monoclinic C10H12F2O2S (space group P2_1) / r2SCAN+rVV10 / number of electrons in occupied 2p states per C atom 2.8 / DOS-weighted average of E − E_VBM over occupied C 2p states -4.86 eV / number of electrons in occupied 1s states per H atom 0.7 / DOS-weighted average of E − E_VBM over occupied H 1s states -5.43 eV / number of electrons in occupied 2p states per O atom 4.8 / DOS-weighted average of E − E_VBM over occupied O 2p states -3.28 eV
trigonal yttrium nickel phosphide Y2Ni12P7 (space group P-3) / r²SCAN / number of electrons in occupied 4d states per Y atom 2.5 / yttrium 4d band centre (filled states only, Fermi level at zero) -3.60 eV / number of electrons in occupied 3d states per Ni atom 8.8 / nickel 3d band centre (filled states only, Fermi level at zero) -2.46 eV / number of electrons in occupied 3p states per P atom 3.8 / phosphorus 3p band centre (filled states only, Fermi level at zero) -5.35 eV
Sc2MgRh3 (space group P-3m1) / r²SCAN / number of electrons in occupied 3d states per Sc atom 1.8 / scandium 3d band centre (filled states only, Fermi level at zero) -2.51 eV / number of electrons in occupied 4d states per Rh atom 8.6 / rhodium 4d band centre (filled states only, Fermi level at zero) -2.44 eV
Y2NiZnSi2 (space group Pmm2) / r²SCAN / number of electrons in occupied 4d states per Y atom 2.1 / yttrium 4d band centre (filled states only, Fermi level at zero) -2.26 eV / number of electrons in occupied 3d states per Ni atom 8.9 / nickel 3d band centre (filled states only, Fermi level at zero) -1.99 eV / number of electrons in occupied 3d states per Zn atom 9.9 / zinc 3d band centre (filled states only, Fermi level at zero) -7.53 eV
trigonal sodium barium scandium fluoride NaBaScF6 (space group P-31c) / r²SCAN / number of electrons in occupied 5p states per Ba atom 5.9 / DOS-weighted average of E − E_VBM over occupied Ba 5p states -8.10 eV / number of electrons in occupied 3d states per Sc atom 1.0 / DOS-weighted average of E − E_VBM over occupied Sc 3d states -1.53 eV / number of electrons in occupied 2p states per F atom 5.7 / DOS-weighted average of E − E_VBM over occupied F 2p states -0.84 eV
orthorhombic Sr-Pt-Au compound Sr2Pt3Au4 (space group Fmmm) / r²SCAN / number of electrons in occupied 5d states per Pt atom 9.2 / platinum 5d band centre (filled states only, Fermi level at zero) -2.83 eV / number of electrons in occupied 5d states per Au atom 9.8 / gold 5d band centre (filled states only, Fermi level at zero) -4.18 eV
monoclinic Ba-Sr-Zn compound BaSr2Zn2 (space group C2/c) / r²SCAN / number of electrons in occupied 5p states per Ba atom 6.0 / barium 5p band centre (filled states only, Fermi level at zero) -14.39 eV / number of electrons in occupied 3d states per Zn atom 10 / zinc 3d band centre (filled states only, Fermi level at zero) -7.29 eV
tetragonal barium rhodium gold antimonide BaRhAuSb2 (space group P4/nmm) / r2SCAN+rVV10 / number of electrons in occupied 5s states per Sb atom 1.7 / antimony 5s band centre (filled states only, Fermi level at zero) -9.67 eV / number of electrons in occupied 5p states per Sb atom 3.7 / antimony 5p band centre (filled states only, Fermi level at zero) -3.21 eV
trigonal cesium copper ruthenium chloride Cs2CuRuCl6 (space group P-3m1) / r2SCAN+rVV10 / number of electrons in occupied 5p states per Cs atom 6.0 / cesium 5p band centre (filled states only, Fermi level at zero) -7.98 eV / number of electrons in occupied 3d states per Cu atom 9.7 / copper 3d band centre (filled states only, Fermi level at zero) -1.14 eV / number of electrons in occupied 4d states per Ru atom 6.7 / ruthenium 4d band centre (filled states only, Fermi level at zero) -2.54 eV
orthorhombic cesium calcium scandium fluoride CsCaScF6 (space group Imma) / r²SCAN / number of electrons in occupied 5p states per Cs atom 6.0 / DOS-weighted average of E − E_VBM over occupied Cs 5p states -4.85 eV / number of electrons in occupied 3d states per Sc atom 1.0 / DOS-weighted average of E − E_VBM over occupied Sc 3d states -2.24 eV / number of electrons in occupied 2p states per F atom 5.7 / DOS-weighted average of E − E_VBM over occupied F 2p states -1.28 eV
tetragonal Y-Ir-Zn compound Y5Ir4Zn (space group P4/mmm) / r²SCAN / number of electrons in occupied 4d states per Y atom 2.2 / yttrium 4d band centre (filled states only, Fermi level at zero) -2.72 eV / number of electrons in occupied 5d states per Ir atom 8.1 / iridium 5d band centre (filled states only, Fermi level at zero) -2.62 eV / number of electrons in occupied 3d states per Zn atom 9.9 / zinc 3d band centre (filled states only, Fermi level at zero) -7.42 eV
clinopyroxene NaScGe2O6 / r²SCAN / number of electrons in occupied 3d states per Sc atom 1.2 / DOS-weighted average of E − E_VBM over occupied Sc 3d states -2.34 eV / number of electrons in occupied 4s states per Ge atom 0.5 / DOS-weighted average of E − E_VBM over occupied Ge 4s states -6.90 eV / number of electrons in occupied 4p states per Ge atom 1.0 / DOS-weighted average of E − E_VBM over occupied Ge 4p states -3.72 eV
triclinic C14H21N3OS (space group P-1) / r2SCAN+rVV10 / number of electrons in occupied 2p states per C atom 2.9 / DOS-weighted average of E − E_VBM over occupied C 2p states -4.43 eV / number of electrons in occupied 1s states per H atom 0.7 / DOS-weighted average of E − E_VBM over occupied H 1s states -5.42 eV / number of electrons in occupied 2p states per O atom 4.7 / DOS-weighted average of E − E_VBM over occupied O 2p states -3.41 eV
cubic Sc-Ir-Cu-In compound ScIrCuIn (space group F-43m) / r²SCAN / number of electrons in occupied 3d states per Sc atom 1.9 / scandium 3d band centre (filled states only, Fermi level at zero) -2.51 eV / number of electrons in occupied 5d states per Ir atom 8.2 / iridium 5d band centre (filled states only, Fermi level at zero) -2.54 eV / number of electrons in occupied 3d states per Cu atom 9.7 / copper 3d band centre (filled states only, Fermi level at zero) -3.31 eV
orthorhombic Ba-Rh-Pt-Sn compound Ba8RhPt2Sn (space group Cmmm) / r²SCAN / number of electrons in occupied 5p states per Ba atom 6.0 / barium 5p band centre (filled states only, Fermi level at zero) -14.15 eV / number of electrons in occupied 4d states per Rh atom 9.1 / rhodium 4d band centre (filled states only, Fermi level at zero) -1.68 eV / number of electrons in occupied 5d states per Pt atom 9.6 / platinum 5d band centre (filled states only, Fermi level at zero) -2.84 eV
orthorhombic lead yttrium copper selenide PbYCuSe3 (space group Cmcm) / r²SCAN / number of electrons in occupied 4p states per Se atom 4.7 / DOS-weighted average of E − E_VBM over occupied Se 4p states -2.72 eV